First-principles data

When Tl$_2$Ta$_3$NbO$_{11}$ (C2/c, monoclinic) is calculated with G0W0 with the Wannier-Mott model (from r²SCAN) (remark: with the binding by the Wannier-Mott model), the calculated E$_g$^opt (G0W0+BSE) is 3.21 eV and the lowest direct excitonic transition energy from G₀W₀ and the Bethe–Salpeter equation is 3.26 eV.